CuAu-ordered GaAlAs2 (P-4m2), Pd on Al's site, an ordered alloy | r²SCAN (remark: this charge state isn't settled) | distance from the Pd atom to its nearest neighbour, As (charge -1): 2.45 Å | displacement of the Pd atom from the lattice site (charge -1): 0.12 Å